Compound, System, Method, Remark, O 1s core-level shift (CLS) from the mean O binding energy in the pristine film [eV]
"amorphous mixed oxide of indium, gallium and zinc in the atomic proportions 2:2:1", "O atom (of a hydroxyl; neighbours Zn at 1.99 Å (which has 4 O), Ga at 2.05 Å (5 O), In at 2.24 Å (4 O); H at 0.977 Å; 0.98 Å from the defect) at interstitial H (charge -1; as a hydroxyl; nearest metals Ga at 2.3 Å, In at 2.4 Å, In at 2.4 Å, Zn at 2.5 Å and Ga at 2.5 Å)", LAK ΔSCF on r²SCAN geometries, "a learned potential made the glass; it may ionize in a larger cell; metals trap two of the electrons, and in HSE06 such forms are almost never as stable as charge +1; without the cell's charged background, about 0.2 eV higher per unit of positive charge", 1.08